First-principles data

CH2CHCCH2 + O → CH2CHCCH + OH reaction with all species adsorbed on Mo(110) by r2SCAN+rVV10//rev-vdW-DF2 (remark: not checked against measurements) -> reaction energy (each species adsorbed separately) 0.36 eV
iPrOH adsorbed on bare TiN(111), ending in Ti, coverage 1.08 per nm², intact by r2SCAN+rVV10 (remark: the slab's magnetism is unchecked; the slab's magnetism is probably much exaggerated; at best metastable, as a reacted form is lower in r2SCAN+rVV10) -> deformation energy of the surface 0.04 eV, deformation energy of the adsorbate 0.11 eV, interaction energy of the deformed adsorbate and surface -1.42 eV, nonlocal dispersion term of the adsorption energy -0.36 eV